r²SCAN+rVV10 run on AuLa₂O₂ [I4/mmm] finished: volume per atom = 20.9 Å³ per atom
r²SCAN run on Y3Mo2Si3 [P63/mcm], interstitial He finished: binding energy (BE) of one additional He atom = -1.58 eV, relaxation volume Ω_rel of an interstitial helium atom = 6.1 Å3, change in the cell's net magnetic moment due to a single helium interstitial = 0.00 μ_B
r²SCAN run on BiCa₂I [Fd3̄m] finished: ρ = 4.80 g/cm^3, E_hull (compound itself excluded from the hull) = 22 meV per atom, atomisation energy per atom = 3.29 eV per atom
r²SCAN+rVV10 run on rhombohedral CdO₄U finished: enthalpy of formation = -2.68 eV per atom